Formula, System, Functional, Remark, Segregation energy from the film's middle (negative if favorable) [eV per Zr]
"free-standing HfO2 slab (parent phase: tetragonal P42/nmc, orientation: (101), cation layers: 6)", "indexed on a 3.6 × 3.6 × 5.2 Å cell, bare, doped with 1 Zr for Hf per 45 Å² cell, dopants in the outermost cation layer", one-shot HSE06 on r2SCAN+rVV10 orbitals and geometries, the same calculation in r2SCAN+rVV10 missed its lab check; the doped film is only metastable; the doped film is only metastable with the dopants in the middle, -0.095